DFT results

We ran rev-vdW-DF2//r2SCAN+rVV10 on the reaction O-H* + Ru(PhEt)(Et-chd) → O-Ru(PhEt)(Et-chd·H)* (Ru(PhEt)(Et-chd) = (1-ethyl-1,4-cyclohexadiene)(ethylbenzene)ruthenium) on amorphous SiO2 with 4.1 OH per nm² (1.45 nm² cell) (remark: r2SCAN+rVV10 missed its lab check on barriers; a higher saddle may lie on the way; a lower path may exist; an approximate top, which may be no true saddle; one patch of a glass that a learned potential made; the adsorbed and transition states count from slightly different forms of the surface; the slab has a lower form) and found that its activation barrier (from the adsorbed state) is 0.49 eV.

We ran optB88-vdW//r2SCAN+rVV10 on the reaction PH2(tBu) → PH(tBu)* + H* (opening one of the surface's Si-Si bonds; PH2(tBu) = (tert-butyl)phosphine) on Si(100)-(2×1), with one H on each dimer atom (1.18 nm² cell) (remark: r2SCAN+rVV10 missed its lab check on barriers) and found that its activation barrier (from the adsorbed state) is 1.09 eV and its transition-state energy (relative to the separated reactants) is 0.64 eV.

When the reaction O-H* + MoO2Cl2 → O-MoO2Cl* + HCl (first ligand exchange) on hydroxylated h-La2O3(0001) with 10.0 OH/nm² (lateral cell area of 1.20 nm²) is calculated with HSE06-D3(BJ)//r2SCAN+rVV10 (remark: r2SCAN+rVV10 missed its lab check on barriers; a higher saddle may lie on the way; a lower path may exist; the saddle covers only a later part of the step; the saddle may be that of another motion), the activation barrier (from the start of the path) is 1.49 eV, the transition-state energy (relative to the separated reactants) is -1.98 eV, the reverse barrier (from an intermediate) is 0.03 eV and the overall barrier (largest rise from any state to a later one, desorption included) is 1.83 eV.

We ran HSE06-D3(BJ)//r2SCAN+rVV10 on the etch step (*Ge)2(*GeH)GeH + HF(g) + HF(g) → (*Ge)2(*GeH)GeF + HF(g) + H2(g) (HF replacing H, with a second HF as the proton's relay) on H-terminated Ge(100)-(2×1) (one H per dimer atom) (1.28 nm² slab model) (remark: r2SCAN+rVV10 missed its lab check on barriers) and found that its activation barrier (from the adsorbed state) is 1.29 eV, its transition-state energy (relative to the separated reactants) is 0.78 eV and its reverse barrier (from the adsorbed products) is 1.56 eV.

We ran HSE06-D3(BJ)//r2SCAN+rVV10 on the reaction H* + H* → H2(g) (recombinative desorption) at the two atoms of one dimer (Si-H and Si-H) on Si0.5Ge0.5(001)-2×1 with H surface coverage, in-plane lattice constant fixed to that of Si (ε = −2.0%) (lateral cell area of 2.36 nm²) (remark: r2SCAN+rVV10 missed its lab check on barriers; one random arrangement of the alloy) and found that its activation barrier is 2.64 eV and its reverse barrier (from the adsorbed products) is 0.58 eV.

When the reaction N-H* + AlMe2(OiPr) → N-AlMe(OiPr)* + CH4 (AlMe2(OiPr) = isopropoxodimethylaluminium) on amorphous Si3N4 surface with 4.3 NH2 nm⁻² and 4.3 NH nm⁻² (slab cell with a surface area of 1.16 nm²) is calculated with HSE06-D3(BJ)//r2SCAN+rVV10 (remark: r2SCAN+rVV10 missed its lab check on barriers; its edge-sharing tetrahedra may be unusually reactive; one patch of a glass that a learned potential made; the slab has a lower form), the activation barrier (from the adsorbed state) is 1.34 eV and the transition-state energy (relative to the separated reactants) is -0.77 eV.